Calculated properties

Mg3(TeO3)2Cl2 [C2/m, monoclinic]
functional: r2SCAN + SOC
Eg (r2SCAN+SOC): 3.97 eV

Sc4Co3Ru [P4/mmm, tetragonal]
functional: r2SCAN
magnetization M: 0.0 Bohr magnetons per atom

Ag7Zn4Al [C2/m, monoclinic]
functional: r2SCAN
mean imaginary part of the interband dielectric function from 800 to 2500 nm: 15

Hf2Zn3Ga [Fmmm, orthorhombic]
functional: r2SCAN
λ at the reflectance dip: 410 nm
reflectance at the dip minimum: 40 %

RhPtSn2 [P-3m1, trigonal]
functional: r2SCAN
ε1 at 633 nm: -10
ε2 at 633 nm: 11

AgAsSe [Pnma]
functional: r2SCAN+rVV10
lightness (L*): 66
a* value: -2
colour coordinate b*: -2
colour coordinate C* (CIELAB): 3

Zr3Ir2PdIn2Al [Amm2, orthorhombic]
functional: r2SCAN
ε1 at 633 nm: 7.0
ε2 at 633 nm: 26

BaCaNi3 [P3m1, trigonal]
functional: r2SCAN+rVV10
DOS(EF): 0.64 per eV per atom

LiSrGdTe3 [Cmcm]
functional: r2SCAN+rVV10
energy separation to the next valence band of the same spin: 0.03 eV

SbNS2F6 [C2/m, monoclinic]
functional: r2SCAN+rVV10
S 3p orbital occupancy per atom: 3.3
DOS-weighted average of E − E_VBM over occupied S 3p states: -2.32 eV
F 2p orbital occupancy per atom: 5.6
DOS-weighted average of E − E_VBM over occupied F 2p states: -2.93 eV

digallium trisulfide [R-3m, rhombohedral]
functional: r2SCAN+rVV10
electron density-of-states effective mass: 0.60 m_0
effective DOS Nc (T = 300 K): 1.2e+19 cm⁻³
energy separation to the next conduction band: 2.86 eV
effective mass of a hole (m*h): 0.86 m_0
density of states effective mass of holes: 4.9 m_0
effective density of states in the valence band at room temperature: 2.8e+20 cm⁻³

VRh5Zn2 [I4/mmm, tetragonal]
functional: r2SCAN
Zn quadrupolar coupling constant CQ (absolute value): 3.36 MHz
highest NQR transition frequency for Zn: 1.01 MHz

La3Ir2Ga4 [C2/m, monoclinic]
functional: r2SCAN
R at λ = 450 nm: 49 %
R at λ = 550 nm: 49 %
R at λ = 633 nm: 53 %
R at λ = 650 nm: 54 %

Y3TaRu4 [P4/mmm]
functional: r2SCAN
average volume of yttrium atoms by Bader partitioning: 14.1 Å3
average volume of tantalum atoms by Bader partitioning: 14.2 Å3
average volume of ruthenium atoms by Bader partitioning: 22.8 Å3

C8H14N4OS [P-1, triclinic]
functional: HSE06
computed electronic band gap: 4.0 eV

InVF6 [R-3]
functional: r2SCAN+U
mh* (ab plane): 16 m_0
effective hole mass along the crystallographic c axis: 37 m_0

Ti4Nb2Mn [C2/m, monoclinic]
functional: r2SCAN
Ti 3d orbital occupancy per atom: 2.9
centroid of the occupied Ti 3d PDOS (EF = 0): -1.34 eV
Nb 4d orbital occupancy per atom: 4.5
centroid of the occupied Nb 4d PDOS (EF = 0): -1.88 eV
Mn 3d orbital occupancy per atom: 6.0
centroid of the occupied Mn 3d PDOS (EF = 0): -1.62 eV

titanium nitride fluoride [Pmmn, orthorhombic]
functional: r2SCAN+rVV10
dNN(Ti–N): 1.99 angstrom
dNN(Ti–F): 2.02 angstrom

K3LiTh2O6 [C2/m, monoclinic]
functional: r2SCAN
K 3p orbital occupancy per atom: 6.0
DOS-weighted average of E − E_VBM over occupied K 3p states: -12.26 eV
Th 6d orbital occupancy per atom: 1.5
DOS-weighted average of E − E_VBM over occupied Th 6d states: -1.88 eV
Th 5f orbital occupancy per atom: 0.7
DOS-weighted average of E − E_VBM over occupied Th 5f states: -0.83 eV

La2CoGa10 [I4/mmm]
functional: r2SCAN
V/N: 19 Å^3/atom

GaNb3O9 [Pmc21, orthorhombic]
functional: r2SCAN
main component Vzz of the EFG tensor at Ga: -8.70 ×10²¹ V/m²
EFG asymmetry parameter η at the Ga site: 0.14
Ga quadrupolar coupling constant CQ (absolute value): 36.0 MHz
highest NQR transition frequency for Ga: 18.0 MHz

Ta2NbMo3 [P4/mmm, tetragonal]
functional: r2SCAN
ε″ (interband, 3 eV): 21
ε″ (interband, 5 eV): 19

C17H16BrNO [P21, monoclinic]
functional: r2SCAN+rVV10 shifted to the HSE06 gap
photon energy hν at the 1 per micron onset of direct absorption: 3.58 eV
computed absorption onset relative to the band gap: 0.11 eV
photon energy hν at the 10 per micron onset of direct absorption: 4.43 eV
direct absorption coefficient at 589 nm: 0.00 per μm
ideal solar conversion efficiency of a 0.5 micron thick PV cell without phonon-assisted absorption: 1.0 %

Ba2Cu3Si5 [Ibam, orthorhombic]
functional: r2SCAN
E_form: -0.3 eV per atom

FrCoO2 [Cmcm, orthorhombic]
functional: r2SCAN+U
main component Vzz of the EFG tensor at O: 2.11 ×10²¹ V/m²
EFG asymmetry parameter η at the O site: 0.40
O quadrupolar coupling constant CQ (absolute value): 1.31 MHz
highest NQR transition frequency for O: 0.380 MHz

ScPuCl5 [C2/c, monoclinic]
functional: r2SCAN+rVV10
me*: 4.20 m_0

La5Ga2Bi [I4/mcm, tetragonal]
functional: r2SCAN
La 5d orbital occupancy per atom: 2.1
centroid of the occupied La 5d PDOS (EF = 0): -1.49 eV
La 4f orbital occupancy per atom: 0.1
centroid of the occupied La 4f PDOS (EF = 0): -0.99 eV
Ga 4s orbital occupancy per atom: 1.2
centroid of the occupied Ga 4s PDOS (EF = 0): -5.77 eV

Ba3ZrSn2O9 [P-3m1, trigonal]
functional: r2SCAN
ab-plane effective electron mass: 0.32 m_0
me* along c: 0.48 m_0

AgAuSn6 [R-3]
functional: r2SCAN
ρλ product along the least favorable axis: 11.5 ×10⁻¹⁶ Ω m²

CaMn6SiO12 [I41/acd, tetragonal]
functional: r2SCAN+U
me*: 3.00 m_0

NbPd3Al2 [P4/mmm]
functional: r2SCAN
average volume of niobium atoms by Bader partitioning: 15.3 Å3
average volume of palladium atoms by Bader partitioning: 20.4 Å3
average volume of aluminum atoms by Bader partitioning: 6.1 Å3

Hf4C3P [R-3m, rhombohedral]
functional: r2SCAN
mean net atomic charge of Hf from Bader analysis: 2.00 e
mean net atomic charge of C from Bader analysis: -2.13 e
mean net atomic charge of P from Bader analysis: -1.58 e